HSE06 with spin–orbit coupling predicts that hole transport in BeAg2GeSe4 (space group I-4, no. 82) has a highest power factor over relaxation time (300 K) of 17 ×10¹⁰ W/(m K² s), a highest power factor over relaxation time (600 K) of 40 ×10¹⁰ W/(m K² s) and a highest power factor over relaxation time (900 K) of 54 ×10¹⁰ W/(m K² s).
r2SCAN and r2SCAN+rVV10 predicts that defect chalcopyrite zinc aluminum telluride (remark: signs depend on the cell's orientation) has an electrons' part of the Pockels coefficient (r41) of -2.94 pm/V, an electrons' part of the Pockels coefficient (r63) of -2.95 pm/V, an electrons' part of the Pockels coefficient (r51) of 0.36 pm/V and an electrons' part of the Pockels coefficient (r13) of 0.36 pm/V.
r²SCAN predicts that ScCuSi (space group Pnma) has a resistivity at 300 K of 49.0 μΩ cm.
r2SCAN+rVV10 and r2SCAN predicts that AgY5Se8 (space group F-43m, no. 216) has a mean longitudinal polar phonon of 27 meV.
r2SCAN+rVV10 predicts that nickel phosphorus trisulfide (space group C2/m, no. 12) has a rms displacement along one axis at 298 K (Ni) of 0.096 Å, a rms displacement along one axis at 298 K (P) of 0.084 Å and a rms displacement along one axis at 298 K (S) of 0.093 Å.
r2SCAN+rVV10 gives ZnRbCsBr4 (space group P21/m, no. 11) a vibrational free energy (50 K) of 14 meV/atom, a vibrational free energy (100 K) of 4 meV/atom, a vibrational free energy (200 K) of -32 meV/atom, a vibrational free energy (298 K) of -80 meV/atom, a vibrational free energy (600 K) of -271 meV/atom and a vibrational free energy (1000 K) of -584 meV/atom.
HSE06 with spin–orbit coupling gives holes in BaCaZnSb2 (space group Cmc21) a Seebeck coefficient at 900 K (doping 1e+18 per cm³) of -3 μV/K, a Seebeck coefficient at 900 K (doping 1e+19 per cm³) of 237 μV/K, a Seebeck coefficient at 900 K (doping 1e+20 per cm³) of 176 μV/K and a Seebeck coefficient at 900 K (doping 1e+21 per cm³) of 56 μV/K.
r²SCAN predicts that IrAsP (space group P21/c, no. 14) has a strongest infrared line of 349 cm-1, a strongest infrared line's intensity of 230 km/mol, a total infrared intensity of 1281 km/mol and a highest polar longitudinal frequency of 462 cm-1.
r2SCAN with spin–orbit coupling predicts that electrons as charge carriers in wurtzite boron phosphide has a Seebeck coefficient at 300 K (doping 1e+18 per cm³) of -422 μV/K, a Seebeck coefficient at 300 K (doping 1e+19 per cm³) of -230 μV/K, a Seebeck coefficient at 300 K (doping 1e+20 per cm³) of -97 μV/K and a Seebeck coefficient at 300 K (doping 1e+21 per cm³) of -45 μV/K.
r²SCAN predicts that Mn2ThGe2 (space group I4/mmm, no. 139) has a mean on site force constant (Th) of 122 N/m, a mean on site force constant (Mn) of 121 N/m and a mean on site force constant (Ge) of 143 N/m.
r2SCAN with spin–orbit coupling gives holes in MgHgSi2As4 (space group I-4) (remark: The undoped crystal's own electrons and holes change the coefficient by 10 μV/K or more up to 10¹⁸ per cm³ at 900 K, and the second set's often at heavier doping and lower temperature too. Those values hang on the gap, and on giving electrons and holes the same relaxation time. r2SCAN usually makes a gap too narrow. HSE06 gives these bands a gap of 1.46 eV) a Seebeck coefficient at 900 K (doping 1e+18 per cm³) of 710 μV/K, a Seebeck coefficient at 900 K (doping 1e+19 per cm³) of 528 μV/K, a Seebeck coefficient at 900 K (doping 1e+20 per cm³) of 335 μV/K and a Seebeck coefficient at 900 K (doping 1e+21 per cm³) of 159 μV/K.
r²SCAN gives cubic hafnium(IV) nitride a strongest Raman line of 327 cm-1, a strongest Raman line percent of area of 60, a strongest Raman line efficiency of 2400 ×10⁻⁹ per cm per sr, a total Raman efficiency of 3900 ×10⁻⁹ per cm per sr and a mean electronic permittivity of 10.08.
r2SCAN with spin–orbit coupling gives electrons as charge carriers in Y3LaO6 (space group Ia-3, no. 206) a highest power factor over relaxation time (300 K) of 6.5 ×10¹⁰ W/(m K² s), a highest power factor over relaxation time (600 K) of 15 ×10¹⁰ W/(m K² s) and a highest power factor over relaxation time (900 K) of 20 ×10¹⁰ W/(m K² s).
HSE06 with spin–orbit coupling gives LaAs2P3 (space group P21/m, no. 11) a undoped conductivity over relaxation time (300 K) of 0.31 ×10¹⁸ per Ω m s, a undoped conductivity over relaxation time (600 K) of 2.1 ×10¹⁸ per Ω m s and a undoped conductivity over relaxation time (900 K) of 5.0 ×10¹⁸ per Ω m s.
r2SCAN+U predicts that CrAlCa2O5 (space group Ima2, no. 46) has a vibrational free energy (50 K) of 71 meV/atom, a vibrational free energy (100 K) of 70 meV/atom, a vibrational free energy (200 K) of 63 meV/atom, a vibrational free energy (298 K) of 49 meV/atom, a vibrational free energy (600 K) of -29 meV/atom and a vibrational free energy (1000 K) of -188 meV/atom.
r²SCAN gives ErVO4 (space group I41/amd) a strongest infrared line of 799 cm-1, a strongest infrared line's intensity of 2807 km/mol, a total infrared intensity of 5533 km/mol and a highest polar longitudinal frequency of 974 cm-1.
HSE06 predicts that SrAsS3 (space group P21/c, no. 14) has an electronic permittivity of 4.91, a refractive index of 2.22, a birefringence of 0.042, a reflectance below the gap of 0.143 and an electronic polarisability of 16.8 Å³ per formula unit.
r²SCAN gives ZrCe2Ca3N6 (space group C2/m, no. 12) a highest phonon frequency of 567 cm-1, a highest longitudinal phonon frequency at gamma of 561 cm-1, a mean phonon frequency of 283 cm-1, a Debye temperature of the mean phonon frequency of 544 K, a widest phonon gap of 0 cm-1 and a zero point energy of 52.7 meV/atom.
r2SCAN with spin–orbit coupling gives electrons as charge carriers in Sn5SeS4 (space group C2/m, no. 12) (remark: The undoped crystal's own electrons and holes change the coefficient by 10 μV/K or more up to 10¹⁹ per cm³ at 300 K, up to 10²⁰ at 600 K and up to 10²⁰ at 900 K, and the second set's often at heavier doping and lower temperature too. Those values hang on the gap, and on giving electrons and holes the same relaxation time. r2SCAN usually makes a gap too narrow. HSE06 gives these bands a gap of 0.13 eV) a Seebeck coefficient at 600 K (doping 1e+18 per cm³) of -41 μV/K, a Seebeck coefficient at 600 K (doping 1e+19 per cm³) of -103 μV/K, a Seebeck coefficient at 600 K (doping 1e+20 per cm³) of -155 μV/K and a Seebeck coefficient at 600 K (doping 1e+21 per cm³) of -47 μV/K.
r²SCAN predicts that scandium(III) sulfide (space group C2/c, no. 15) (T/K = 300) has a median free path (heat carriers) of 42 nm, a median speed (heat carriers) of 3.3 km/s and a median lifetime (heat carriers) of 11 ps.
r²SCAN predicts that MnPt (space group P4/mmm) has a percent change of axes for 1 percent of volume (a) of 0.37 and a percent change of axes for 1 percent of volume (c) of 0.25.
HSE06 predicts that potassium thioantimonate (space group Cmc21, no. 36) has an electronic permittivity of 3.61, a refractive index of 1.90, a birefringence of 0.017, a reflectance below the gap of 0.096 and an electronic polarisability of 25.2 Å³ per formula unit.
r2SCAN+U gives AgNiFeF6 (space group P-31c) (at 300 K) a cubic forces at classical thermal displacements percent of harmonic of 22, a four phonon percent of heat carrying phonons scattering of 17 and a tunnelling percent of conductivity of 18.
r²SCAN predicts that wurtzite-derived orthorhombic zinc tin nitride (space group Pna21, no. 33) has a strongest infrared line of 438 cm-1, a strongest infrared line's intensity of 670 km/mol, a total infrared intensity of 3610 km/mol and a highest polar longitudinal frequency of 694 cm-1.